First-principles data

compound	symmetry	system	method	result
Ga6 Mn1 Ta1	P4/mmm	(112) surface, slab: large	RPBE	H adsorption energy (RPBE) -0.29 eV
Na2MgGeO4	C2221	(110) surface	RPBE	H adsorption energy (RPBE) 0.85 eV
Pd30Rh6Te23	P1	(001) surface	RPBE	H adsorption energy (RPBE) -0.33 eV
Ba12 O15 Ru2	C2/m	(100) surface, slab: large	RPBE	H adsorption energy (RPBE) -0.16 eV; energy of adsorption of CO (GGA-RPBE) -0.76 eV; difference in adsorption energy (H minus CO) calculated with the RPBE functional 0.60 eV
SrCoGe3	I4mm	(100) surface	RPBE	H adsorption energy (RPBE) -0.19 eV
C2 Hg3 Mo1 Nb3 Pd1	P-3m1	(0001) surface, slab: large	RPBE	H adsorption energy (RPBE) 0.30 eV; energy of adsorption of CO (GGA-RPBE) -0.70 eV; difference in adsorption energy (H minus CO) calculated with the RPBE functional 1.00 eV
Ge40Sb7	P31m	(0001) surface	RPBE	H adsorption energy (RPBE) -0.40 eV; energy of adsorption of OH (GGA-RPBE) -0.36 eV; difference in adsorption energy (H minus OH) calculated with the RPBE functional -0.03 eV
Ge1 Ni3 Sb1	Pnma	(001) surface	RPBE	H adsorption energy (RPBE) -0.29 eV; S adsorption energy (RPBE) -0.93 eV; DFT-RPBE ΔΔE_ads(H − S) 0.65 eV